DFT results

Within r2SCAN+rVV10, an isolated W adatom on Ta(110) whose top layer contains Sb at a fraction of 1/4 (remark: the added element's arrangement is assumed) is found to have a shortest interatomic distance to Ta at the top of the lowest hopping barrier of 2.35 Å, an adatom height at the transition state of the easiest hop, relative to the clean surface's outermost atom of 1.27 Å, a Bader charge at the transition state for the most favourable hop of -0.33 e and an unsigned Hirshfeld spin moment of the adatom in the transition state for the easiest hop of 0.00 Bohr magnetons.